Simulation summary

Ca4Ru6O19 in I23 was studied in r2SCAN+DMFT at 600 K, where its resistivity's change with a tenth of the assumed scattering rate equals 18 % and its paramagnet's electronic thermal conductivity at 600 K by DMFT equals 5.6 W/(m K).